| compound | symmetry | theory | result |
|---|---|---|---|
| TlSrUBr6 | P-31c | r²SCAN+U shifted to the HSE06 gap | refractive index at long wavelengths 1.82; electronic permittivity 3.30; refractive index at 589 nm 1.88; birefringence at long wavelengths 0.024; birefringence at 589 nm 0.026; Abbe number 16 |
| CsTl2YF6 | R-3 | r²SCAN + SOC | valence spin splitting 0.00 meV; valence spin splitting coefficient α 0.00 eV Å; conduction spin splitting 0.00 meV; conduction spin splitting coefficient α 0.00 eV Å |
| In₂La₈Rh | C2/m | DFT-r2SCAN | electrons per atom (filled shells, La 5d) 2.3; band centre from the Fermi level (filled shells, La 5d) -1.33 eV; electrons per atom (filled shells, La 4f) 0.1; band centre from the Fermi level (filled shells, La 4f) -1.09 eV; electrons per atom (filled shells, Rh 4d) 8.2; band centre from the Fermi level (filled shells, Rh 4d) -2.80 eV |
| BiInSn₃ | Pnma | r²SCAN+rVV10 | band centre from the Fermi level (filled shells, Sn 5p) -3.23 eV; electrons per atom (filled shells, Bi 6s) 1.8; band centre from the Fermi level (filled shells, Bi 6s) -10.80 eV; electrons per atom (filled shells, Bi 6p) 3.1; band centre from the Fermi level (filled shells, Bi 6p) -2.77 eV |
| GaNi₂Rh₆ | C2/c | DFT-r2SCAN | energy of formation -0.10 eV/atom |
| Cu₄NaSb₂ | R-3m | DFT-r2SCAN | volume 18.9 Å³/atom |
| C35H24Cu2N2O14 | P-1 | r²SCAN+rVV10 | net moment 0.00 μB/atom |
| CaYPt2 | Pmn21 | DFT-r2SCAN | elastic constant (C44) 31.5 GPa; elastic constant (C55) 47.0 GPa; elastic constant (C66) 43.8 GPa |
| Co₂Sc₃ | P-3m1 | DFT-r2SCAN | mean Bader basin volume (Sc) 12.8 Å³; mean Bader basin volume (Co) 25.5 Å³ |
| CoDy₆Te₂ | P-62m | r²SCAN+rVV10 | plasma frequency 2.09 eV; rms Fermi velocity 2.28 ×10⁵ m/s; resistivity times mean free path 29.7 ×10⁻¹⁶ Ω m²; lowest plasma frequency 1.47 eV; highest plasma frequency 2.97 eV; resistivity times mean free path along best axis 17.3 ×10⁻¹⁶ Ω m² |
| MgSc6Te8 | Fm-3m | r²SCAN+rVV10 | absorption of a small sphere in water (400 to 700 nm) 9.9 μm²/μm³; absorption of a small sphere in water (700 to 1350 nm) 15 μm²/μm³ |
| Co₄NiPt₂Rh₂ | C2/m | DFT-r2SCAN | magnetisation 1.18 T; spin polarisation at Fermi level -63 % |
| GaLa₂Pd₃ | Fmmm | DFT-r2SCAN | volume 22.7 Å³/atom |
| Ba3GaAlSi2 | Imm2 | DFT-r2SCAN | permittivity at 633 nm (ε1) 7.0; permittivity at 633 nm (ε2) 13 |
| C5H8N2 | P21/c | r²SCAN+rVV10 | nearest neighbours (C–H) 1.08 Å; nearest neighbours (C–N) 1.33 Å |
| AlCu₄Hf₂Zn | P-3m1 | DFT-r2SCAN | unscreened plasma energy of free electrons 3.61 eV; least unscreened plasma energy over polarisations 2.50 eV; lowest plasmon 14.48 eV; sunlight absorbed by an opaque piece 48 %; daylight through a 10 nm film 25 %; width of hyperbolic range 0.00 eV |